First-principles data

| formula | system | functional | remark | average ΔE of reaction per molecule [eV] | adsorption reaction energy of the weakest-bound molecule in the layer (negative = exothermic) [eV] |
|---|---|---|---|---|---|
| Si(100)-(2×1), with one H on each dimer atom | full inhibitor layer of 3-hexyne (bound by hexyne + H* → C6H11*), 1.18 nm² cell, 3.4 molecules per nm² | ωB97M-V//r²SCAN+rVV10 | r2SCAN+rVV10 missed its lab check on layers' densities and losses; this layer may not form | -2.15 | -2.12 |
| a-SiO₂ slab with 4.1 surface OH per nm² | full inhibitor layer of FC6H4NH2 (bound by FC6H4NH2 + OH* → C6H5NF* + H2O), surface cell area 1.45 nm², 3.4 molecules nm⁻² | rev-vdW-DF2//r²SCAN+rVV10 | r2SCAN+rVV10 missed its lab check on layers' densities and losses; one patch of a glass that a learned potential made; the full layer is unfavourable at 200 °C and 100 Pa; the slab has a lower form; this layer may not form | 0.18 | 0.29 |
| hydroxylated m-ZrO₂(1̄11) surface (4.5 bridging OH/nm²) | full inhibitor layer of (dimethylamino)trimethylsilane (bound by SiMe3(NMe2) + H* → SiC3H9* + C2H7N), surface cell area 1.33 nm², 3.0 molecules nm⁻² | rev-vdW-DF2//r²SCAN+rVV10 | r2SCAN+rVV10 missed its lab check on layers' densities and losses | -0.89 | -0.78 |
| amorphous Si3N4 with 4.3 NH2 and 4.3 NH per nm² | full inhibitor layer of isopropanol (bound by iPrOH → C3H7O* + H*, opening a bond of the surface), 1.16 nm² cell, 1.7 molecules per nm² | ωB97M-V//r²SCAN+rVV10 | r2SCAN+rVV10 missed its lab check on layers' densities and losses; one more molecule would fit; one patch of a glass that a learned potential made; sensitive to the site; the slab has a lower form; this layer may not form | -1.74 | -1.61 |
| clean Ru(0001) | full inhibitor layer of butanal (bound by butanal → C4H7O* + ½ H2), surface cell area 1.57 nm², 3.8 molecules nm⁻² | RPBE//r²SCAN+rVV10 | r2SCAN+rVV10 missed its lab check on layers' densities and losses | 0.41 | 0.87 |
| a-TiO₂ slab with 4.1 surface OH per nm² | full inhibitor layer of acetylacetone (enol) (bound by Hacac + OH* → C5H7O2* + H2O), surface cell area 1.46 nm², 2.0 molecules nm⁻² | ωB97M-V//r²SCAN+rVV10 | r2SCAN+rVV10 missed its lab check on layers' densities and losses; one patch of a glass that a learned potential made; sensitive to the site | -0.65 | -0.17 |
| amorphous Al2O3 with 7.2 OH per nm² | full inhibitor layer of pinacolborane (bound by HBpin + H* → BC6H12O2* + H2), 1.11 nm² cell, 2.7 molecules per nm² | HSE06-D3(BJ)//r²SCAN+rVV10 | r2SCAN+rVV10 missed its lab check on layers' densities and losses; one patch of a glass that a learned potential made; the slab has a lower form | -1.63 | -1.44 |
| bare W(110) | full inhibitor layer of (3-aminopropyl)triethoxysilane (bound by APTES → SiC7H18NO2* + C2H5O*), 1.48 nm² cell, 1.3 molecules per nm² | r²SCAN+rVV10 | this method missed its lab check on layers' densities and losses | -3.58 | -2.99 |
| pristine C54-TiSi₂(001) | full inhibitor layer of butylphosphonic acid (bound by BuPO3H2 → PC4H10O3* + H*), surface cell area 1.57 nm², 3.8 molecules nm⁻² | rev-vdW-DF2//r²SCAN+rVV10 | r2SCAN+rVV10 missed its lab check on layers' densities and losses; sensitive to the site; the slab has a lower form | -2.89 | -2.20 |
| clean Co(0001) | full inhibitor layer of butylphosphonic acid (bound by BuPO3H2 → PC4H10O3* + ½ H2), surface cell area 1.47 nm², 5.4 molecules nm⁻² | optB88-vdW//r²SCAN+rVV10 | r2SCAN+rVV10 missed its lab check on layers' densities and losses | -1.99 | -1.92 |
| clean Mo(110) | full inhibitor layer of (dimethylamino)trimethylsilane (bound by SiMe3(NMe2) → SiC5H14N* + ½ H2), surface cell area 1.54 nm², 2.0 molecules nm⁻² | r²SCAN+rVV10 | this method missed its lab check on layers' densities and losses | -1.41 | -1.22 |
| a-HfO₂ slab with 6.7 surface OH per nm² | full inhibitor layer of methoxytrimethylsilane (bound by SiMe3(OMe) + H* → SiC3H9* + CH4O), surface cell area 1.19 nm², 2.5 molecules nm⁻² | HSE06-D3(BJ)//r²SCAN+rVV10 | r2SCAN+rVV10 missed its lab check on layers' densities and losses; one patch of a glass that a learned potential made | -0.54 | -0.41 |
| clean Cu(111) | full inhibitor layer of butanethiol (bound by BuSH → C4H9S* + ½ H2), surface cell area 1.48 nm², 6.1 molecules nm⁻² | rev-vdW-DF2//r²SCAN+rVV10 | r2SCAN+rVV10 missed its lab check on layers' densities and losses | -1.26 | -1.42 |
| clean TiN (100) facet | full inhibitor layer of trimethoxy(phenyl)silane (bound by SiPh(OMe)3 → SiC8H11O2* + CH3O*), surface cell area 1.78 nm², 1.1 molecules nm⁻² | RPBE//r²SCAN+rVV10 | r2SCAN+rVV10 missed its lab check on layers' densities and losses; the full layer's count is a toss-up | 0.74 | 0.64 |
| bare CoSi2(111), ending in a Si-Co-Si trilayer | full inhibitor layer of butanethiol (bound by BuSH → C4H9S* + H*), 1.10 nm² cell, 3.6 molecules per nm² | RPBE//r²SCAN+rVV10 | r2SCAN+rVV10 missed its lab check on layers' densities and losses | -0.59 | 0.10 |
| amorphous WO3 with 4.1 OH per nm² (a model of tungsten's native oxide) | full inhibitor layer of ethanol (bound by EtOH + OH* → C2H5O* + H2O), 1.46 nm² cell, 3.4 molecules per nm² | optB88-vdW//r²SCAN+rVV10 | r2SCAN+rVV10 missed its lab check on layers' densities and losses; another form might fill its gaps; one patch of a glass that a learned potential made; this layer may not form | -0.30 | -0.05 |